Simulation summary

TlCl(100)/BeO(10$\bar{1}$0) heterostructure / r²SCAN+rVV10 with HSE06 band edges / valence band offset (TlCl relative to BeO) 3.29 eV / conduction band offset (TlCl relative to BeO) -4.04 eV